Computed values

rhombohedral Na₃Tl₃CaBr₈ (R3̄m, rhombohedral) by r2SCAN+rVV10 -> mean Bader basin volume (Na) 9.7 Å³, mean Bader basin volume (Tl) 32.5 Å³, mean Bader basin volume (Ca) 13.7 Å³, mean Bader basin volume (Br) 40.8 Å³
orthorhombic SiO₂ (P2₁2₁2₁, orthorhombic) by r2SCAN -> formation energy -3.01 eV/atom; vs observed: SiO2 (alpha, P3121): formation enthalpy = -910.94 kJ/mol (298 K)
triclinic C₁₈H₁₈AuN₆NaO₂S₆ (P1̄, triclinic) by r2SCAN+rVV10 -> formation energy -0.12 eV/atom
cubic V₆AuSi (Pm3̄, cubic) by r2SCAN -> site moments (V) 0.38 μB, site moments (Au) 0.10 μB
LiAgHgI4 (I-4) by r2SCAN+rVV10 -> mean Bader basin volume (Li) 4.1 Å³, mean Bader basin volume (Ag) 25.4 Å³, mean Bader basin volume (Hg) 28.1 Å³, mean Bader basin volume (I) 48.3 Å³
seligmannite (PbCuAsS₃) by r2SCAN -> band centre from the valence band top (filled shells, As 4s) -10.99 eV, electrons per atom (filled shells, As 4p) 2.8, electrons per atom (filled shells, S 3p) 4.6, band centre from the valence band top (filled shells, S 3p) -3.55 eV
hexagonal Ta₅Si₃N (P6₃/mcm, hexagonal) by r2SCAN -> interband ε2 (3 eV) 15, interband ε2 (5 eV) 11
BaCaAu10 (Pmmm) by r2SCAN -> states at the Fermi level per eV per atom of its element (Ba 5d) 0.51, states at the Fermi level per eV per atom of its element (Ca 3d) 0.29, states at the Fermi level per eV per atom of its element (Au 5d) 0.092
monoclinic Ca₂EuSbO₆ (Pc, monoclinic) by r2SCAN shifted to the HSE06 gap -> refractive index at long wavelengths 1.86, electronic permittivity 3.48, refractive index at 589 nm 1.91, birefringence at long wavelengths 0.039, birefringence at 589 nm 0.050, Abbe number 21
orthorhombic Sc₅HfRh₆ (Cmmm, orthorhombic) by r2SCAN -> volume 16.7 Å³/atom
AmMg3P3 (P63/mmc) by r2SCAN -> states at the Fermi level 0.43 per eV per atom
orthorhombic Sc₃ZrPt₂ (Pmc2₁, orthorhombic) by r2SCAN -> resistivity times mean free path along worst axis 27.7 ×10⁻¹⁶ Ω m²